DFT results

Na2Ba4C12H7 (space group P-6m2); r2SCAN+rVV10; bulk modulus K 77 GPa
In2BaO4 (space group Pnma); DFT-r2SCAN; bulk modulus K 139 GPa
Zr4N5 (space group C2/m); DFT-r2SCAN; bulk modulus K 217 GPa
Ga2Ni7O10 (space group P21/m); r2SCAN+U; bulk modulus K 202 GPa